Simulation summary

hybrid DFT (HSE06) gives monoclinic LiDyO₂ (space group No. 14) (remark: 4f levels left out) a calculated minimum vertical gap between the valence and conduction bands of 5.61 eV.